With PBE0-D3(BJ)//ωB97X-D3(BJ), we obtain for the product complex of the gas-phase protolysis Ir(MeCp)(chd) + HBr → Ir(chd)Br + MeCpH (singlet; MeCpH: 1-methylcyclopentadiene, chd: 1,3-cyclohexadiene) (remark: not checked against measurements) a ΔH(298 K) relative to separated reactants of -49.2 kJ mol⁻¹. With r2SCAN with semicore states, we obtain for an O atom (bonded to 1 Ga and 3 Zn at 1.86 to 2.16 Å) in amorphous Ga-Zn-O with Ga:Zn = 1:5 (defect-free, quenched sample 6) (remark: such values missed their lab check; a learned potential made the glass) a ¹⁷O quadrupole coupling constant (C_Q) of 2.63 MHz. With r2SCAN meta-GGA, we obtain for an O atom (bonded to 3 Ga and 1 Zn; to 3 Ga without the defect; 3.60 Å from the defect) at interstitial H (charge -1; as a hydroxyl; nearest metals Ga at 2.3 Å, Zn at 2.4 Å, Zn at 2.6 Å, Zn at 2.7 Å and Zn at 3.0 Å) in amorphous Ga-Zn-O with Ga:Zn = 1:2 (remark: not checked against measurements; a learned potential made the glass; metals trap two of the electrons, and in HSE06 such forms are almost never as stable as charge +1; includes a lasting rearrangement of the glass; without the cell's charged background, about 0.2 eV higher per unit of positive charge; with the core hole its sign may differ) a ΔEB(O 1s, initial state) with respect to the pristine-film O average of 0.43 eV and an O 1s binding energy shift in the initial-state approximation, relative to the same atom without the defect of 0.09 eV. With CCSD(T)//ωB97X-D3(BJ), we obtain for the gas-phase dissociative ionization e⁻ + InCl(NEt2) → In(NEt2)⁺ + Cl + 2 e⁻ (remark: not checked against measurements) a minimum energy thermochemically required for the reaction at 0 K of 9.17 eV. Calculations on a Ga atom (bonded to 4 O; 3.64 Å from the defect) at interstitial H (charge +1; as a hydroxyl; nearest metals Ga at 2.3 Å, In at 2.6 Å, In at 2.8 Å, Ga at 3.1 Å and In at 3.2 Å) in amorphous multicomponent oxide with In, Ga and Zn cations in a mole ratio of 2:1:1 with HSE06 on r2SCAN geometries (remark: such values missed their lab check; a learned potential made the glass; includes a lasting rearrangement of the glass) yield a ⁷¹Ga C_Q of 16.3 MHz. Calculations on the gas-phase dissociative electron attachment e⁻ + InH(NMe3) → In(NMe3)⁻ (as loosely held pieces) + H with ωB97M-V//ωB97X-D3(BJ) (remark: not checked against measurements) yield a minimum energy thermochemically required for the reaction at 0 K of 2.65 eV. Calculations on substitutional Si on an Al site near the amorphous Al2O3/amorphous SiO2 interface (0.1 Å into the amorphous Al2O3 from interface 2, at a site bonded to 4 O) with HSE06 hybrid DFT (remark: one site in one model; includes a wider rearrangement of the stack; not converged with the cell's size; this method missed its lab check) yield an effective correlation energy U for defect charge q = 0 of -2.25 eV. With HSE06 hybrid DFT, we obtain for a C substitutional on B (C_{B}) in BN in F-43m (net spin 1 μB at charge 0 and 0 μB at charge -1) (remark: one charge is never the lowest (negative U); such energies were too low in their lab check) an optical ionization energy (vertical) for electron detrapping from charge -1 of 3.95 eV and a vertical optical emission energy, defect to valence band, charge -1 before capture of 1.84 eV. With harmonic transition-state theory on r2SCAN+rVV10//rev-vdW-DF2, we obtain for Mo(CO)2(ads) → Mo(CO)(ads) + CO(ads) on C-covered Mo(110), initial C coverage 11.6 atoms nm⁻² (1.12 nm² cell) (remark: the same calculation in rev-vdW-DF2 missed its lab check on clean surfaces' barriers; the surface itself rearranges; the layer rearranges into a lower form than its reference; the layer has a lower arrangement that the search missed; counts from the reactant's rearranged layer; the search may have missed a lower arrangement of the layer; may include a further rebuilding of the surface) a log10 of the forward rate constant in s⁻¹ at 200 °C of -2.6, a log10 of the forward rate constant in s⁻¹ at 300 °C of 0.1, a log10 of the forward rate constant in s⁻¹ at 400 °C of 2.1 and a log10 of the reverse reaction rate per site in s⁻¹ at unit coverages and 300 °C of 2.6. Calculations on charge-compensated Gd-doped tetragonal Hf0.75Zr0.25O2 (P42/nmc) with Gd on 6.25% of cation sites and vacancies on 1.56% of O sites (stress-free, one quasi-random Hf23Zr7Gd2O63 cell) with HSE06 hybrid DFT (remark: the same calculation in r2SCAN+rVV10 missed its lab check) yield an average clamped static dielectric constant of 62.1, a lowest principal low-frequency permittivity at constant strain, electronic plus ionic of 20.9, a median principal value of the static relative permittivity tensor, constant strain of 60.6 and a highest principal component of the static clamped-strain permittivity of 104.7. Calculations on the vapor-phase ligand metathesis of MoO2(C2H5)Cl with Zn(C2H5)2 giving MoO2(C2H5)2 and Zn(C2H5)Cl with ωB97M-V//ωB97X-D3(BJ) (remark: not checked against measurements) yield a ΔrH(298 K) of -28.4 kJ mol⁻¹, a reaction Gibbs free energy (T = 100 °C, p = 1 bar) of -24.1 kJ mol⁻¹, a reaction Gibbs free energy (T = 200 °C, p = 1 bar) of -23.0 kJ mol⁻¹, a reaction Gibbs free energy (T = 300 °C, p = 1 bar) of -22.0 kJ mol⁻¹ and a reaction Gibbs free energy (T = 400 °C, p = 1 bar) of -21.0 kJ mol⁻¹. Calculations on Si-Ge bond breaking by OH⁻(aq) in SiGe modeled as a Si(GeH3)(OH)2-GeH3 cluster (no further explicit waters, etchant at 1 mol/L, associative path) with r2SCAN-D4/SMD//B3LYP-D4 (remark: this method missed its lab check; the change with temperature is unreliable; with so few waters the barrier may be far off; ωB97M-V's barriers for Ge and SiGe are far above those from measured etch rates) yield a log10 of the per-bond transition state theory rate in s⁻¹ at 80 °C in 1 M etchant of 4.0. Calculations on a Zn atom (neighbours O at 1.98, 1.99 and 2.01 Å; H at 1.61 Å; nearest metal Zn at 2.92 Å; 1.61 Å from the defect) at interstitial H (charge -1; as H on metal; nearest metals Zn at 1.6 Å, In at 2.0 Å, In at 2.7 Å, Zn at 2.7 Å and Zn at 2.8 Å) in amorphous In-Zn oxide (In:Zn = 1:1) with LAK ΔSCF on r2SCAN geometries (remark: not checked against measurements; a learned potential made the glass; usually not the lowest form at this charge; includes a lasting rearrangement of the glass; without the cell's charged background, about 0.2 eV higher per unit of positive charge) yield a Zn 2p core-level binding energy shift relative to the Zn average in the defect-free film of 0.29 eV. With r2SCAN+rVV10, we obtain for a bilayer of PtSSe (S-Pt-Se from the bottom) on GaS midway between AbbA BaC and AbbA CbA stacking (sites lettered from the bottom, anions in capitals, strained to a common lattice) (remark: not checked against measurements) an E − E(AbbA BaC) of 15.10 meV per unit cell, an interlayer separation measured between the facing planes of atoms of 3.180 Å and a ΔV (top vacuum − bottom vacuum) of 592.4 mV. With TASK on r2SCAN+rVV10 geometries, we obtain for γ-InSe (R3m) with 3.12 at.% of the In sublattice occupied by Si (5.3×10^20 cm^-3) (bulk layered crystal, periodic array of neutral dopants, site beside 3 Se and 1 In (in its layer's upper half, along z), at the undoped r2SCAN+rVV10 lattice, site symmetry 3m, no spin-orbit coupling) (remark: the same calculation in HSE06 missed its lab check; another form is close in energy, and other methods may prefer it) an optical effective mass along the c axis (undoped host, rigid bands, same electron concentration) of 0.389 m0 and an optical mass tensor component normal to c for undoped host bands rigidly filled to the same electron density of 0.402 m0. Calculations on the reaction Mn* + 2 Cl* + HCOOH(g) → Mn vacancy + MnCl(HCOO)(g) + HCl(g) at a top Mn atom (originally bonded to 5 Cl) on MnCl2 (10-14) surface (1.58 nm² cell) with rev-vdW-DF2//r2SCAN+rVV10 (remark: r2SCAN+rVV10 missed its lab check on which materials etch) yield an overall reaction energy, normalised to the number of atoms removed of 2.56 eV. Calculations on an In atom (bonded to 6 O; 2.71 Å from the defect) at interstitial H (charge -1; as a hydroxyl; nearest metals Ga at 2.4 Å, In at 2.5 Å, In at 2.7 Å, In at 2.7 Å and In at 2.8 Å) in amorphous In-Ga-O with In:Ga = 2:1 with HSE06 on r2SCAN geometries (remark: such values missed their lab check, which had only other elements; a learned potential made the glass; metals trap two of the electrons, and in HSE06 such forms are almost never as stable as charge +1) yield a ¹¹⁵In NQCC (C_Q) of -112 MHz. With harmonic transition-state theory on r2SCAN+rVV10//rev-vdW-DF2, we obtain for the reaction Ru(cymene)(chd)* → Ru(cymene)* + chd* on Ru(0001) precovered with 5.7 CO per nm² (1.59 nm² cell, chd: 1,3-cyclohexadiene, cymene: p-cymene) (remark: the same calculation in rev-vdW-DF2 missed its lab check on clean surfaces' barriers; the barrier may be too high, as the path starts above the reactants' lowest state; the path may rise further; only an estimate, as no saddle converged; may be too fast, as any rise to the separated fragments isn't counted) a log10 of the forward rate constant in s⁻¹ at 200 °C of -4.7, a log10 of the forward rate constant in s⁻¹ at 300 °C of -1.5 and a log10 of the forward rate constant in s⁻¹ at 400 °C of 0.8. Calculations on TiN(001)/a-Al2O3/TiN(001) stack with an interstitial O (2.1 Å inside the electrode from interface 1, 8.6×10¹³ per cm²) with LAK (remark: one site in one model; the defect moves or rebonds away from this site; includes a wider rearrangement of the stack; only its sign was checked against measurements) yield an electron barrier shift (positive for an increase in effective work function) of -0.08 eV. Calculations on intact adsorbed F2 on am-HfO2 with a surface F concentration of 6.7 at./nm² (coverage 0.84 per nm²) with r2SCAN on r2SCAN+rVV10 geometries (remark: one small patch, and a learned potential made the glass; the surface is metastable, as it has a lower form; partly dissociated, with a bond stretched by over 18%; at best metastable, as a reacted form is lower) yield an adsorbate-induced vacuum level shift relative to the adsorbate-free surface of 0.35 eV. With r2SCAN+rVV10//rev-vdW-DF2, we obtain for ligand dissociation Rh(CF3C(O)CC(CF3)O)(CO)2* → Rh(CO)2* + CF3C(O)CC(CF3)O* on the (100) facet of Rh (remark: the same calculation in rev-vdW-DF2 missed its lab check; only an estimate, as no saddle converged) an activation energy from the adsorbed reactant of 0.50 eV. Calculations on HfO2:(Al,H) in the polar Pca2₁ phase, 6.25% cation-site Al and 3.12% anion-site H (stress-free, one quasi-random Hf30Al2O62H2 cell) with r2SCAN meta-GGA (remark: not checked against measurements) yield an a-axis lattice parameter of 5.249 Å, a b-axis length of 5.002 Å and a unit-cell parameter c of 5.022 Å. Calculations on an O atom (bonded to 1 In and 2 Ga; 3.69 Å from the defect) at an O vacancy holding one H (charge -1; as H on metal; the missing O was bonded to 1 In and 2 Ga; nearest metals Ga at 1.8 Å, In at 2.1 Å, Ga at 2.1 Å, Ga at 3.4 Å and Ga at 3.6 Å) in amorphous In-Ga-O with In:Ga = 1:5 with LAK on r2SCAN geometries (remark: such values missed their lab check; a learned potential made the glass; metals trap two of the electrons, and in HSE06 such forms are almost never as stable as charge +1) yield a ¹⁷O quadrupole coupling constant (C_Q) of 4.37 MHz. With HSE06 on r2SCAN geometries, we obtain for Se-doped GaSb (F-43m, 6.25% of Sb sites substituted, 1.1×10²¹ cm⁻³) (periodic array of neutral dopants, at the undoped r2SCAN+rVV10 lattice, no spin-orbit coupling) (remark: this method missed its lab check) a computed bandgap shift upon doping, measured between the host-like band edges of -0.280 eV. With r2SCAN+rVV10, we obtain for the reaction Zr(OiPr)2* + iPrOH(g) → Zr(OiPr)3* + H* (on O) at a top Zr atom (originally bonded to 6 O) on ZrO2(-111) (monoclinic phase, bare surface) (1.33 nm² cell) (remark: not checked against measurements; a state may be metastable; crowded by its periodic images) a ΔE_uptake of the ligand of -0.61 eV. Calculations on Co in P63/mmc (under a constant hydrostatic tension of 2 GPa, in shear on (0001) along [1-100], other stresses relaxed, stress and strain counted from the hydrostatic state) with GGA-PBEsol yield a Cauchy shear stress τ under 1.4% shear deformation of 1.54 GPa, a Cauchy shear stress τ under 3.5% shear deformation of 3.76 GPa, a Cauchy shear stress τ under 7% shear deformation of 6.79 GPa, a Cauchy shear stress τ under 8.8% shear deformation of 7.54 GPa, a Cauchy shear stress τ under 9.3% shear deformation of 7.61 GPa and a Cauchy shear stress τ under 10.5% shear deformation of 7.37 GPa. Calculations on an individual nitrogen atom on a bare (0001)-oriented alpha-Al2O3 substrate with transition-state theory on rev-vdW-DF2 (remark: the same calculation in r2SCAN+rVV10 missed its lab check on barriers; assumes that the spin changes freely along the path; the prefactor is assumed, and may be tenfold off) yield a rate constant k_hop(25 °C) per path, easiest direction of 7.9e-08 s⁻¹, a rate constant k_hop(100 °C) per path, easiest direction of 0.00099 s⁻¹, a rate constant k_hop(250 °C) per path, easiest direction of 50 s⁻¹ and a rate constant k_hop(400 °C) per path, easiest direction of 22000 s⁻¹. With transition-state theory with Eckart tunneling on ωB97M-V//ωB97X-D3(BJ), we obtain for the vapor-phase ligand metathesis of ZrHF3 with SiH4 giving ZrH2F2 and SiH3F (remark: not checked against measurements) a log10(k∞/cm³ molecule⁻¹ s⁻¹) at 100 °C of -27.2, a log10(k∞/cm³ molecule⁻¹ s⁻¹) at 200 °C of -24.3, a log10(k∞/cm³ molecule⁻¹ s⁻¹) at 300 °C of -22.3 and a log10(k∞/cm³ molecule⁻¹ s⁻¹) at 400 °C of -21.0. With LAK on r2SCAN geometries, we obtain for a Ga atom (bonded to 4 O at 1.84 to 1.87 Å) in amorphous multicomponent oxide with In, Ga and Zn cations in a mole ratio of 1:3:2 (defect-free, quenched sample 6) (remark: such values missed their lab check; a learned potential made the glass) a ⁷¹Ga C_Q of 18.9 MHz. Calculations on an O atom (bonded to 1 In and 2 Ga; 3.01 Å from the defect) at an O vacancy holding two H (charge +2; as one H on metal and a hydroxyl; the missing O was bonded to 1 In, 1 Ga and 1 Zn; nearest metals Ga at 2.0 Å, In at 2.2 Å, Zn at 2.2 Å, Ga at 3.2 Å and Ga at 3.8 Å) in amorphous multicomponent oxide with In, Ga and Zn cations in a mole ratio of 1:4:1 with LAK on r2SCAN geometries (remark: such values missed their lab check; a learned potential made the glass) yield a ¹⁷O quadrupole coupling constant (C_Q) of 4.78 MHz. With B3LYP-D4/C-PCM, we obtain for the first intermediate in the aqueous cleavage of the Si-O bond of SiF3-OTi(OH)3 (a cluster model of a silicate of Ti) by water (helped by H3PO4) (3 further explicit waters, etchant at 1 mol/L, associative path; at this point: adduct) a length of the Si–O bond to the leaving group of 1.627 Å. Calculations on O-deficient orthorhombic Pca2_1 ZrO2 with uncompensated vacancies on 1.56% of the O sites ((001) film at -2% biaxial strain, Zr32O63 cell, uniform polarization reversal through the tetragonal structure) with r2SCAN+rVV10 yield a mean distance moved by the anions relative to the cations of 0.625 Å and an effective charge per anion over the polarisation reversal path of -2.04 e.